DFT results

formula, symmetry, system, theory, remark, total spin magnetic moment of the cell [μ_B], maximum site-projected spin moment [μ_B]
CsRb4I5, "R-3m, rhombohedral", "Sr substituting for Rb (site 2 of 2), substitution level 1/12", DFT-LDA, doubtful, 0.476, 0.034